Relaxed structures from a DFT study of these cases:
- C on O's site with added H near the interface of amorphous Al2O3 on amorphous InGaZnO4
- C on O's site near the interface of amorphous Al2O3 on amorphous InGaZnO4

They can include metastable forms and reference structures, such as a clean host or a free molecule. Learned potentials proposed many of the starting structures, and made any amorphous part.

A periodic cell (Al52CGa20HIn20O157Zn20, charge +7), relaxed in r2SCAN:
271
Lattice="11 0 0 0 11 0 0 0 25.6374" pbc="T T T"
Ga 8.297 3.718 0.298
O 7.516 9.457 0.298
O 0.24 9.901 0.264
In 2.549 3.922 0.483
Zn 6.936 0.248 0.737
Zn 3.497 0.621 0.702
O 5.684 7.204 0.84
Ga 5.655 5.245 1.033
In 9.375 9.08 1.042
O 8.961 5.279 1.147
In 10.891 6.127 1.053
In 3.487 7.426 1.131
O 5.771 3.179 1.204
O 1.34 7.693 1.245
O 3.81 5.314 1.45
O 9.084 2.626 1.596
Zn 10.977 2.867 1.636
O 3.213 10.012 1.734
O 0.392 0.943 1.769
O 3.004 2.23 1.792
Zn 1.383 9.645 1.861
O 0.932 4.48 2.139
O 5.768 0.288 2.483
O 9.725 7.523 2.528
O 8.699 10.596 2.463
Ga 5.637 2.131 2.627
O 6.367 5.452 2.796
Zn 8.475 5.856 2.928
Ga 10.274 0.3 3.05
O 4.064 7.778 3.105
Zn 8.73 2.907 3.41
In 4.15 9.953 3.529
Ga 2.725 2.117 3.571
O 0.356 9.735 3.578
Zn 4.842 4.711 3.812
Ga 1.53 4.918 3.777
In 6.002 7.35 3.771
O 7.036 2.219 3.878
O 4.496 2.707 4.016
Ga 10.778 7.951 3.968
In 7.256 10.98 4.114
O 1.042 6.63 4.226
O 10.016 1.51 4.413
O 9.406 4.448 4.388
O 2.88 0.581 4.591
O 1.526 3.154 4.588
O 5.891 9.376 4.569
O 3.156 5.148 4.674
O 7.856 6.872 4.652
Zn 2.986 7.142 4.678
Zn 1.529 10.221 5.071
O 2.98 8.99 5.286
Zn 10.685 3.282 5.441
O 6.034 4.406 5.426
O 8.639 10.09 5.408
Ga 5.823 2.558 5.521
O 4.981 6.936 5.622
In 8.039 5.003 5.843
O 10.434 8.082 5.797
O 6.535 0.944 5.965
In 9.745 0.576 6.321
In 8.324 8.209 6.266
Zn 3.077 1 6.543
In 2.633 3.982 6.5
In 4.726 8.761 6.499
O 4.367 2.637 6.836
O 0.619 4.552 6.801
Zn 10.883 6.29 6.76
O 0.636 10.64 6.756
Zn 5.342 5.544 6.885
O 9.87 2.525 7.092
O 8.937 6.366 7.251
Ga 0.287 8.938 7.309
O 4.295 10.688 7.363
O 6.714 8.756 7.501
O 7.391 4.041 7.578
O 1.149 7.438 7.71
In 6.544 10.876 7.719
O 2.028 2.241 7.78
O 3.531 5.373 7.763
O 8.531 0.429 8.056
In 8.175 2.499 8.61
In 0.183 3.365 8.584
O 4.16 8.291 8.588
O 9.908 9.075 8.555
Ga 4.464 2.264 8.683
Zn 2.618 7.053 8.707
Zn 8.063 5.453 8.845
O 5.973 5.918 8.766
O 6.174 1.669 8.937
Ga 4.026 10.069 9.143
Ga 4.406 5.225 9.422
Zn 1.776 1.132 9.463
In 6.117 7.874 9.602
O 3.645 0.844 9.671
O 9.37 4.067 9.689
In 9.714 10.92 9.692
O 10.998 1.471 9.769
O 2.044 9.678 9.791
O 5.846 10.009 9.799
O 4.06 3.518 9.997
Ga 9.611 8.009 10.025
O 8.089 7.045 10.118
O 1.143 4.314 10.211
O 3.276 6.337 10.377
O 8.24 1.269 10.533
Zn 6.422 0.642 10.698
O 10.914 6.904 10.673
C 2.239 9.44 11.028
Ga 2.531 3.707 11.192
H 0.584 7.418 11.169
O 9.618 9.481 11.173
In 10.456 5.02 11.435
O 5.739 6.859 11.528
O 3.367 9.887 11.583
Zn 3.787 0.948 11.713
O 2.172 1.907 11.752
O 1.48 8.792 11.799
In 9.119 2.284 11.99
Ga 4.018 6.456 12.057
Zn 7.556 6.469 12.063
O 5.511 1.204 12.263
O 8.438 4.749 12.441
O 10.8 3.245 12.467
O 3.354 4.715 12.498
O 10.196 0.577 12.918
Ga 9.435 9.601 12.968
Ga 0.989 1.235 13.057
O 8.223 8.106 13.083
O 3.582 7.567 13.414
Ga 2.815 9.238 13.373
O 0.187 5.6 13.567
Ga 6.196 1.86 13.788
O 8.039 2.092 13.795
O 6.108 3.732 13.907
O 1.832 10.761 13.857
Zn 4.246 4.148 14.037
Al 0.039 3.905 14.147
Al 7.904 4.179 14.074
O 6.632 10.302 14.284
O 1.039 2.452 14.405
Ga 7.103 8.574 14.428
O 9.673 9.818 14.744
O 9.454 3.775 15.014
O 7.543 5.677 15.041
In 9.434 0.921 15.061
Al 0.533 6.247 15.164
O 3.347 9.282 15.166
O 4.272 5.723 15.344
Al 3.799 7.541 15.336
O 5.783 7.641 15.399
O 5.495 1.483 15.483
O 2.113 6.772 15.6
O 3.284 3.429 15.72
Al 2.135 10.453 15.718
O 0.899 4.503 15.831
Al 5.945 5.777 15.9
O 10.241 7.122 15.948
Al 6.315 10.952 15.873
Al 1.478 2.532 16.131
Al 2.701 5.109 16.13
O 8.139 8.304 16.234
O 2.375 1.053 16.324
Al 8.585 6.476 16.302
Al 9.994 8.91 16.289
O 7.966 0.278 16.442
O 0.64 9.677 16.353
O 10.614 1.922 16.536
Al 4.738 2.741 16.528
Al 9.623 3.434 16.835
O 5.809 4.16 16.796
O 5.594 9.764 16.926
Al 6.541 8.242 17.108
O 8.895 5.04 17.298
O 8.005 2.745 17.407
O 6.826 6.419 17.421
O 4.022 7.655 17.358
O 2.819 10.192 17.683
Al 7.252 4.29 17.798
O 2.607 5.226 17.873
Al 4.24 9.307 17.948
Al 7.919 1.108 17.997
O 4.342 1.99 18.018
O 1.61 2.66 18.019
Al 1.095 9.611 18.084
Al 2.696 1.074 18.2
Al 2.808 6.885 18.432
O 10.192 9.097 18.383
O 10.348 3.483 18.539
O 1.427 7.961 18.553
O 6.466 0.51 18.741
Al 10.945 1.788 18.738
Al 1.255 4.322 18.73
O 0.96 0.234 18.816
O 0.178 5.728 18.834
O 6.837 8.496 18.832
O 9.403 0.799 18.852
Al 9.521 5.04 19.254
Al 7.275 6.783 19.306
O 9.023 6.841 19.283
Al 10.777 7.415 19.256
O 7.477 4.781 19.456
Al 5.127 1.522 19.581
O 4.59 9.332 19.712
Al 9.505 10.234 19.671
O 3.371 0.885 19.93
Al 6.402 9.962 19.917
O 3.479 6.74 20.037
O 1.932 4.25 20.404
O 5.969 6.41 20.447
O 0.533 1.91 20.463
O 5.995 2.82 20.518
O 8.037 10.183 20.576
Al 1.032 0.177 20.745
Al 4.864 7.773 20.848
Al 6.147 4.634 20.898
O 2.124 9.741 20.866
O 5.587 0.36 20.973
O 9.801 4.731 20.969
O 0.163 7.456 20.981
O 10.529 10.278 21.049
Al 3.792 10.479 21.024
Al 2.971 5.49 21.172
Al 1.329 2.996 21.533
O 6.225 8.804 21.539
O 4.403 4.602 21.746
Al 1.691 8.167 21.815
Al 6.61 1.673 21.891
Al 0.07 5.793 21.874
O 3.628 8.214 22.099
O 1.825 6.282 22.244
Al 7.618 9.64 22.219
O 8.275 2.345 22.28
Al 8.892 4.193 22.425
O 7.203 4.862 22.373
O 1.005 0.46 22.545
O 2.705 2.448 22.552
O 0.423 3.963 22.657
O 3.876 10.922 22.823
Al 10.63 10.222 22.874
Al 4.147 3.359 22.983
O 9.089 9.074 23.026
O 7.019 0.118 23.103
O 9.778 5.938 23.123
O 5.61 2.388 23.194
Al 2.467 0.839 23.344
O 0.789 8.854 23.3
Al 4.126 7.908 23.737
Al 6.587 5.755 23.774
O 5.027 6.446 23.818
Al 9.256 7.455 23.788
Al 5.355 10.819 23.817
Al 8.676 1.674 23.892
O 10.008 0.523 24.203
O 9.315 3.528 24.246
Al 0.098 3.909 24.346
O 7.575 7.16 24.281
O 5.336 9.119 24.333
O 4.054 3.459 24.75
O 2.802 8.051 24.871
O 2.123 0.526 25
Al 1.023 8.406 25.04
Al 5.706 2.603 25.068
O 7.496 1.942 25.226
O 6.69 4.586 25.152
O 1.004 5.146 25.195
O 10.262 7.659 25.242
O 5.187 0.794 25.318
Al 6.506 8.187 25.28
O 0.611 2.579 25.387
Al 0.416 0.734 25.508

A periodic cell (Al52CGa20HIn20O157Zn20, charge +7), relaxed in HSE06:
271
Lattice="11 0 0 0 11 0 0 0 25.6374" pbc="T T T"
Ga 8.301 3.738 0.289
O 7.528 9.45 0.315
O 0.221 9.904 0.27
In 2.557 3.955 0.459
Zn 6.875 0.23 0.666
Zn 3.456 0.672 0.683
O 5.705 7.226 0.814
Ga 5.664 5.277 1.01
In 10.907 6.134 1.022
O 8.99 5.292 1.142
In 3.51 7.444 1.083
In 9.379 9.064 1.069
O 5.749 3.189 1.186
O 1.357 7.693 1.207
O 3.819 5.354 1.375
O 9.079 2.66 1.597
Zn 10.982 2.875 1.598
O 3.208 10.067 1.726
O 0.374 0.949 1.758
O 2.963 2.277 1.784
Zn 1.394 9.636 1.844
O 0.935 4.498 2.124
O 5.816 0.284 2.455
O 8.777 10.529 2.545
Ga 5.704 2.12 2.596
O 9.787 7.518 2.564
O 6.402 5.482 2.767
Zn 8.541 5.845 2.944
O 4.139 7.816 3.033
Ga 10.342 0.277 3.085
Zn 8.786 2.874 3.434
In 4.203 9.967 3.466
Ga 2.77 2.136 3.567
O 0.421 9.717 3.599
Ga 1.589 4.93 3.735
In 6.082 7.38 3.703
O 7.083 2.177 3.849
Zn 4.938 4.699 3.82
O 4.559 2.687 3.99
Ga 10.847 7.94 4.01
In 7.343 10.974 4.117
O 1.118 6.629 4.236
O 9.439 4.415 4.422
O 10.062 1.458 4.47
O 5.954 9.404 4.506
O 2.913 0.594 4.568
O 1.562 3.179 4.593
O 3.223 5.126 4.594
Zn 3.086 7.133 4.617
O 7.909 6.88 4.68
Zn 1.601 10.194 5.089
O 3.083 9 5.221
O 6.157 4.365 5.407
Ga 5.875 2.533 5.489
Zn 10.721 3.26 5.477
O 5.059 6.961 5.515
O 8.661 10.073 5.508
In 8.123 5.026 5.883
O 10.575 8.075 5.873
O 6.683 0.981 5.977
In 8.427 8.183 6.312
In 9.848 0.505 6.395
In 4.834 8.79 6.382
Zn 3.156 1.011 6.503
In 2.633 3.942 6.459
O 4.426 2.601 6.81
Zn 5.381 5.554 6.762
O 0.736 10.585 6.788
O 0.633 4.532 6.887
Zn 0.044 6.326 6.855
O 9.932 2.473 7.131
O 9.036 6.373 7.282
O 4.417 10.707 7.295
Ga 0.407 8.91 7.449
O 3.595 5.344 7.535
O 6.739 8.77 7.495
O 7.495 4.091 7.632
O 2.038 2.214 7.732
In 6.663 10.866 7.68
O 1.377 7.457 7.895
O 8.63 0.392 8.148
H 3.174 7.907 8.288
O 4.05 8.331 8.413
In 8.209 2.451 8.546
In 0.211 3.3 8.639
O 10.007 9.114 8.636
Ga 4.586 2.297 8.664
O 5.968 6.023 8.654
O 6.259 1.612 8.918
Zn 8.105 5.495 8.889
Ga 4.058 10.144 9.035
Ga 4.337 5.366 9.185
Zn 1.85 1.081 9.376
Zn 1.552 6.629 9.646
In 6.165 7.87 9.6
O 3.76 0.905 9.668
O 2.153 9.933 9.705
O 0.09 1.458 9.838
O 4.141 3.639 9.845
O 9.29 3.888 9.836
O 5.742 9.919 9.836
In 9.746 10.941 9.89
O 8.074 7.104 10.123
Ga 9.659 8.007 10.081
O 1.22 4.403 10.188
O 3.327 6.361 10.313
O 10.766 6.637 10.328
O 8.227 1.198 10.646
Zn 6.411 0.559 10.729
C 2.135 9.461 10.903
Ga 2.704 3.776 11.084
O 1.752 8.325 11.178
O 9.775 9.418 11.264
In 10.535 5.076 11.531
O 5.765 6.909 11.485
O 2.207 2.066 11.667
Zn 3.707 0.902 11.75
In 8.668 2.793 11.754
O 2.567 10.187 11.92
Ga 4.091 6.44 12
Zn 7.565 6.618 12.126
O 5.45 1.197 12.242
O 3.458 4.729 12.446
O 10.565 3.213 12.469
O 8.323 4.779 12.473
Ga 0.692 1.713 12.676
O 10.591 0.335 13.101
Ga 9.959 9.389 13.115
O 8.348 8.057 13.186
O 3.587 7.553 13.328
Ga 2.263 8.793 13.282
O 0.159 5.56 13.523
O 0.501 8.381 13.6
O 8.045 2.049 13.674
Ga 6.204 1.732 13.802
O 6.085 3.638 13.9
Zn 4.242 4.151 14.059
Al 7.8 4.186 14.13
O 1.05 2.51 14.281
Al 10.987 3.966 14.293
O 6.512 10.385 14.334
Ga 7.26 8.752 14.456
Al 0.447 6.91 14.633
O 9.381 9.836 14.826
O 3.005 9.335 14.915
In 9.403 0.925 14.952
O 9.351 3.82 15.013
O 7.451 5.691 15.056
Al 3.752 7.575 15.239
O 4.191 5.765 15.329
O 2.006 6.768 15.404
O 5.746 7.714 15.376
O 5.43 1.51 15.501
O 3.232 3.459 15.683
O 10.182 7.21 15.827
Al 6.248 0.005 15.945
O 0.806 4.312 15.927
Al 5.851 5.84 15.912
Al 2.483 5.131 16.034
Al 2.13 10.351 16
Al 1.399 2.518 16.059
Al 8.589 6.485 16.218
O 2.307 1.028 16.254
O 8.078 8.289 16.312
Al 9.878 8.959 16.325
O 7.907 0.357 16.432
O 10.546 1.926 16.449
O 0.538 9.71 16.407
Al 4.674 2.792 16.51
Al 9.623 3.48 16.812
O 5.758 4.188 16.77
O 5.491 9.785 16.935
Al 6.449 8.24 17.079
O 8.869 5.106 17.291
O 3.867 7.717 17.273
O 7.989 2.82 17.413
O 6.699 6.421 17.45
O 2.75 10.175 17.699
Al 7.21 4.362 17.753
O 2.483 5.272 17.789
Al 7.89 1.179 17.975
O 4.282 2.013 17.998
O 1.553 2.627 18.004
Al 4.188 9.296 17.985
Al 2.643 1.134 18.204
Al 0.953 9.61 18.161
Al 2.711 6.897 18.385
O 10.11 9.124 18.422
O 10.33 3.51 18.519
O 1.337 7.973 18.578
O 6.435 0.549 18.721
Al 10.912 1.813 18.742
Al 1.171 4.336 18.66
O 0.911 0.243 18.832
O 6.719 8.506 18.817
O 9.362 0.845 18.851
O 0.112 5.748 18.891
Al 9.451 5.062 19.255
Al 7.202 6.798 19.282
O 8.947 6.865 19.313
Al 10.69 7.421 19.296
O 7.429 4.799 19.435
Al 5.093 1.543 19.556
O 4.524 9.353 19.723
Al 9.447 10.292 19.682
O 3.336 0.895 19.905
Al 6.349 9.985 19.904
O 3.453 6.753 19.965
O 1.913 4.25 20.332
O 0.499 1.924 20.466
O 5.956 2.833 20.511
O 5.93 6.421 20.458
O 7.98 10.199 20.562
Al 0.98 0.197 20.759
Al 4.824 7.783 20.826
Al 6.115 4.647 20.883
O 2.074 9.759 20.866
O 5.541 0.38 20.952
O 9.745 4.733 20.967
O 0.086 7.492 21.01
Al 3.744 10.503 21.012
Al 2.938 5.499 21.1
O 10.472 10.313 21.056
Al 1.319 3.031 21.492
O 6.175 8.828 21.522
O 4.359 4.617 21.721
Al 0.027 5.798 21.848
Al 1.644 8.173 21.806
Al 6.578 1.687 21.872
O 3.587 8.204 22.077
O 1.788 6.288 22.168
Al 7.575 9.647 22.203
O 8.24 2.357 22.274
Al 8.85 4.202 22.419
O 7.165 4.867 22.367
O 0.965 0.464 22.55
O 2.675 2.457 22.527
O 0.418 3.987 22.626
O 3.833 10.933 22.806
Al 10.59 10.23 22.877
Al 4.12 3.37 22.955
O 9.05 9.087 23.012
O 6.982 0.131 23.076
O 9.761 5.943 23.12
O 5.577 2.392 23.176
Al 2.428 0.857 23.329
O 0.752 8.859 23.299
Al 4.121 7.938 23.709
Al 6.573 5.776 23.763
O 5.024 6.481 23.819
Al 9.252 7.471 23.773
Al 5.321 10.847 23.779
Al 8.656 1.694 23.881
O 9.971 0.525 24.199
O 9.301 3.536 24.226
Al 0.088 3.909 24.312
O 7.57 7.176 24.254
O 5.337 9.149 24.309
O 4.038 3.469 24.722
O 2.803 8.089 24.848
O 2.091 0.537 24.983
Al 5.69 2.619 25.047
Al 1.015 8.426 25.032
O 6.693 4.609 25.147
O 7.477 1.957 25.212
O 1.001 5.129 25.177
O 10.249 7.671 25.241
Al 6.51 8.206 25.248
O 5.157 0.811 25.289
O 0.575 2.574 25.355
Al 0.386 0.736 25.496

A periodic cell (Al52CGa20HIn20O157Zn20, charge +7), relaxed in HSE06:
271
Lattice="11 0 0 0 11 0 0 0 25.6374" pbc="T T T"
Ga 8.289 3.74 0.28
O 7.529 9.448 0.297
O 0.233 9.902 0.267
In 2.553 3.932 0.462
Zn 6.888 0.23 0.674
Zn 3.482 0.639 0.708
O 5.661 7.212 0.756
Ga 5.651 5.273 0.993
In 10.897 6.13 1.03
O 8.973 5.295 1.122
In 3.494 7.427 1.093
In 9.38 9.067 1.057
O 5.767 3.195 1.174
O 1.349 7.689 1.205
O 3.809 5.332 1.381
O 9.08 2.658 1.573
Zn 10.978 2.872 1.599
O 0.381 0.95 1.757
O 2.979 2.258 1.784
O 3.211 10.058 1.775
Zn 1.397 9.628 1.851
O 0.926 4.491 2.122
O 5.804 0.284 2.421
O 9.77 7.516 2.543
O 8.768 10.541 2.506
Ga 5.686 2.112 2.576
O 6.372 5.508 2.747
Zn 8.491 5.855 2.909
Ga 10.332 0.271 3.071
O 4.091 7.781 3.051
Zn 8.767 2.863 3.408
In 4.181 9.928 3.538
Ga 2.767 2.105 3.566
O 0.404 9.71 3.59
Ga 1.563 4.911 3.744
O 7.071 2.163 3.825
Zn 4.903 4.686 3.774
In 6.032 7.382 3.753
O 4.549 2.673 3.976
Ga 10.815 7.935 4
In 7.304 10.951 4.082
O 1.075 6.611 4.24
O 10.048 1.462 4.443
O 9.441 4.401 4.386
O 5.952 9.382 4.478
O 2.906 0.569 4.585
O 1.562 3.151 4.579
O 3.203 5.114 4.59
O 7.88 6.839 4.646
Zn 3.037 7.115 4.627
Zn 1.573 10.187 5.095
O 3.036 8.967 5.273
Zn 10.716 3.241 5.438
O 6.151 4.352 5.351
Ga 5.875 2.521 5.466
O 8.63 10.062 5.459
O 5.017 6.957 5.557
In 8.122 4.996 5.844
O 10.485 8.078 5.842
O 6.694 0.981 5.964
In 8.345 8.163 6.238
In 9.783 0.506 6.352
Zn 3.163 0.978 6.527
In 2.639 3.935 6.455
In 4.611 8.623 6.639
Zn 5.388 5.489 6.728
O 4.424 2.586 6.788
O 0.626 4.505 6.828
Zn 10.991 6.296 6.83
O 0.657 10.593 6.757
O 9.916 2.463 7.108
O 8.997 6.365 7.253
O 4.4 10.664 7.315
O 6.718 8.74 7.447
Ga 0.315 8.923 7.402
O 3.611 5.334 7.529
O 7.489 4.051 7.573
In 6.647 10.837 7.648
O 2.065 2.195 7.761
O 1.267 7.462 7.779
O 8.62 0.373 8.132
In 8.216 2.446 8.529
Ga 4.611 2.308 8.644
In 0.231 3.243 8.569
O 6.012 6.012 8.585
O 4.148 8.332 8.726
O 10.039 9.132 8.745
Zn 8.072 5.484 8.832
O 6.282 1.637 8.892
Ga 4.17 10.137 9.099
Ga 4.382 5.422 9.167
Zn 1.886 1.135 9.468
Zn 1.722 6.991 9.53
In 6.16 7.914 9.497
O 3.828 0.892 9.69
O 4.23 3.662 9.821
O 9.257 3.961 9.838
O 5.947 10.014 9.805
O 2.055 10.051 9.769
O 0.075 1.453 9.867
In 9.737 10.933 9.874
O 1.161 4.281 10.12
O 8.075 7.091 10.142
Ga 9.665 7.988 10.141
O 3.154 6.051 10.374
O 10.949 6.796 10.424
O 8.274 1.239 10.638
Zn 6.452 0.64 10.714
C 2.208 9.559 10.924
Ga 2.751 3.941 10.97
O 2.056 8.351 11.177
O 5.62 6.778 11.278
In 10.658 5.079 11.381
O 9.6 9.416 11.4
O 2.273 2.169 11.554
Zn 3.771 1.043 11.733
In 8.675 2.839 11.737
Zn 7.336 6.319 11.928
Ga 4.013 6.401 12.004
O 2.578 10.298 11.964
O 5.504 1.175 12.282
H 8.086 8.63 12.413
O 10.556 3.289 12.459
O 3.423 4.707 12.511
O 8.194 4.72 12.498
Ga 0.807 1.896 12.604
O 7.774 7.957 13.037
O 10.786 0.485 13.099
Ga 10.371 9.705 13.054
Ga 2.454 8.852 13.265
O 0.169 5.62 13.446
O 3.709 7.559 13.364
O 0.662 8.465 13.544
O 8.057 2.036 13.689
Ga 6.219 1.663 13.872
O 6.053 3.578 13.989
Zn 4.218 4.112 14.092
O 1.142 2.657 14.225
Al 7.755 4.159 14.158
Al 10.985 4.043 14.252
O 6.469 10.462 14.429
Al 0.484 6.957 14.539
Ga 6.985 8.753 14.472
O 9.393 9.848 14.604
In 9.387 0.96 14.95
O 9.353 3.885 14.98
O 3.037 9.335 14.962
O 7.4 5.693 15.055
Al 3.731 7.556 15.298
O 4.177 5.752 15.375
O 1.996 6.771 15.383
O 5.691 7.719 15.427
O 5.473 1.529 15.606
O 3.215 3.464 15.736
O 10.147 7.248 15.666
O 0.761 4.343 15.942
Al 1.409 2.542 16.024
Al 2.458 5.139 16.049
Al 5.831 5.827 15.964
Al 2.1 10.356 15.997
Al 6.274 0.041 16.093
Al 9.832 8.989 16.123
O 2.278 1.031 16.224
Al 8.585 6.487 16.157
O 8.056 8.324 16.21
O 10.567 1.96 16.363
O 0.468 9.733 16.378
O 7.997 0.29 16.471
Al 4.672 2.817 16.557
Al 9.694 3.536 16.769
O 5.761 4.203 16.841
O 5.489 9.762 16.975
Al 6.481 8.252 17.12
O 8.042 2.826 17.343
O 8.895 5.142 17.263
O 3.832 7.708 17.284
O 6.727 6.454 17.452
Al 7.263 4.351 17.748
O 2.714 10.176 17.685
O 2.474 5.279 17.798
Al 7.943 1.208 17.977
O 4.246 2.021 18.02
O 1.538 2.631 18.001
Al 4.145 9.289 17.986
Al 2.618 1.132 18.212
Al 0.887 9.619 18.157
Al 2.684 6.899 18.409
O 10.336 3.525 18.51
O 10.116 9.138 18.514
O 6.443 0.582 18.647
O 1.325 7.989 18.56
Al 1.173 4.344 18.672
O 0.907 0.259 18.834
Al 10.929 1.841 18.788
O 6.791 8.521 18.833
O 9.385 0.884 18.885
O 0.124 5.765 18.902
Al 9.471 5.072 19.275
Al 7.226 6.798 19.295
O 8.962 6.86 19.348
Al 10.688 7.446 19.319
O 7.466 4.79 19.425
Al 5.089 1.541 19.55
O 4.535 9.336 19.709
Al 9.454 10.32 19.717
O 3.328 0.874 19.908
Al 6.359 9.979 19.902
O 3.447 6.758 19.977
O 1.919 4.256 20.339
O 5.93 6.408 20.431
O 0.519 1.934 20.49
O 5.973 2.824 20.495
O 7.975 10.252 20.574
Al 0.996 0.2 20.777
Al 4.834 7.774 20.833
O 5.552 0.371 20.913
Al 6.121 4.635 20.873
O 2.07 9.752 20.861
O 9.775 4.717 20.976
O 0.103 7.489 21.028
Al 3.744 10.48 21.012
Al 2.947 5.499 21.11
O 10.473 10.347 21.09
Al 1.339 3.04 21.512
O 6.198 8.816 21.5
O 4.369 4.603 21.701
Al 1.651 8.178 21.817
Al 6.591 1.677 21.869
Al 0.046 5.798 21.867
O 3.598 8.237 22.072
O 1.81 6.295 22.185
Al 7.581 9.652 22.203
O 8.251 2.354 22.273
O 7.175 4.869 22.348
Al 8.857 4.204 22.42
O 2.693 2.461 22.533
O 0.991 0.466 22.566
O 0.449 4.005 22.642
O 3.851 10.942 22.794
Al 10.601 10.241 22.898
Al 4.134 3.376 22.956
O 9.053 9.091 23.013
O 6.968 0.127 23.062
O 9.758 5.944 23.116
O 5.589 2.398 23.164
Al 2.453 0.863 23.343
O 0.76 8.864 23.305
Al 6.571 5.777 23.743
O 5.015 6.466 23.736
Al 4.119 7.929 23.706
Al 9.249 7.472 23.771
Al 5.324 10.841 23.784
Al 8.679 1.709 23.884
O 9.985 0.532 24.205
O 9.314 3.537 24.22
O 7.562 7.177 24.241
Al 0.098 3.913 24.323
O 5.336 9.141 24.296
O 4.046 3.472 24.72
O 2.803 8.075 24.848
O 2.118 0.533 24.995
Al 5.696 2.618 25.039
Al 1.017 8.418 25.036
O 6.687 4.611 25.124
O 7.482 1.959 25.197
O 1.001 5.134 25.188
O 10.248 7.67 25.235
Al 6.508 8.209 25.241
O 5.163 0.811 25.282
O 0.599 2.575 25.354
Al 0.41 0.734 25.505
